Simulation summary

hexagonal Sr₂PdCuAs₂(112̄0) surface (No. 187), 8.4 Å film | MACE-MPA-0 (machine-learned potential) | γ_surf 0.84 J m-2
rhombohedral Al4C3 (R-3m), Mn substituting for Al (site 2 of 2), 1 in 16 | r²SCAN | substitution energy 1.48 eV
Pd2AuSn4 (R-3m) | PET-OMat-S (machine-learned potential) | elastic tensor component C44 25.63 GPa | VRH Poisson's ratio 0.379 | aggregate compressional wave velocity VP 3.369 km s⁻¹ | isotropic aggregate VS 1.488 km s⁻¹ | elastic Debye temperature θD 176.8 K
AlB2-type TiB₂(101̄1) surface (No. 191), 6.1 Å film | DFT-LDA | calculated bandgap energy 0.00 eV [experiment: bulk TiB2 (P6/mmm): band gap = 0 eV (a metal, no gap)]
monoclinic KAsF₆(010) surface (No. 12), 11.5 Å film | vdW-DF3-opt1 | electron affinity 3.96 eV
monoclinic Mg₂Zn₂Se₃Te(010) surface (No. 8), 6.3 Å film | HISS | calculated minimum direct energy gap 3.517 eV
Al2CO (P-4m2) | r²SCAN | calculated largest spacing between adjacent energy levels near the Fermi level 1.422 eV | calculated E_gap (HOMO-LUMO) 1.422 eV
monoclinic Y₃Ru₃Ga₈ (No. 12), Gaᵢ⁰ center, 28-atom cell | r²SCAN | electronic density of states near the Fermi level (within about 0.4 eV) 0.457 states/eV per atom
tetragonal RhIn₅ (No. 140), Rhᵢ⁰ center, 24-atom cell, In-rich | HSE (remark: doubtful: it includes the strain energy of another functional's geometry) | ΔEf 0.43 eV
orthorhombic Hf₃TiNi₂Si₄ (No. 38) | GGA-PBEsol | calculated bandgap energy 0.00 eV
cubic ordered Mg₀.₅Zn₀.₅Ag(110) surface (No. 225), 4.5 Å film | r²SCAN (remark: doubtful) | electronic density of states near the Fermi level (within about 0.2 eV) 0.472 states/eV per atom
monoclinic NaAlSe₂(010) surface (No. 15), 8.8 Å film | HSE | electron affinity 2.76 eV
trigonal W₃VS₇Te (No. 156) | r²SCAN+D3(BJ) | electronic density of states near the Fermi level (within about 0.4 eV) 0.114 states/eV per atom | spin polarisation near the Fermi level -39.23 % | largest single-site spin moment (m_max) 0.963 μB
Ti3Nb2CN4 (I4mm), neutral Ti vacancy (site 3 of 3), 50-atom cell | HISS | electronic density of states near the Fermi level (within about 0.4 eV) 0.266 states/eV per atom
monoclinic Y₆BS₅(100) surface (No. 12), 9.4 Å film | HSE | calculated bandgap energy 0.00 eV
rhombohedral V₃Cr₃Ge₂ (No. 155) | GGA-PBEsol | volume per atom 12.2 Å3/atom
orthorhombic W₂Si(010) surface (No. 70), 6.3 Å film | N12 (remark: doubtful: it includes the strain energy of another functional's geometry) | γ_surf 2.89 J m-2
Mn2AlB2 MAB phase (Cmmm), Pd substituting for Al, 1 in 5 | PET-OMat-S (machine-learned potential) | substitution energy 0.82 eV
Cu2HgSiS3Se (Cm) | PET-OMat-S (machine-learned potential) | ΔHf -0.36 eV per atom
Hf2WIrO8 (Cmm2), (100) surface, 10.2 Å film | HSE (remark: doubtful: the run may have ended in a false, metastable or unconverged electronic or spin state) | WF 5.77 eV
tetragonal Ga₄AlP₄As(100) surface (No. 119), 5.8 Å film | HSE12 (remark: doubtful: it includes the strain energy of another functional's geometry) | γ_surf 0.93 J m-2
rhombohedral Mg₂Ta₂Ir₃ (No. 166), V_Ir⁰ center (11-fold site), 28-atom cell, from the pure elements | HSE (remark: doubtful: it includes the strain energy of another functional's geometry) | ΔEf 3.70 eV
β-HgS (No. 216), Mn_Hg center, 1 in 16 | vdW-DF-cx (remark: doubtful: it includes the strain energy of another functional's geometry) | substitution energy -0.39 eV
MgCdZn2O4 (P-42m), neutral Cd-on-Zn antisite, 32-atom cell | r²SCAN+D3(BJ) | calculated largest spacing between adjacent energy levels near the Fermi level 1.236 eV | calculated E_gap (HOMO-LUMO) 1.236 eV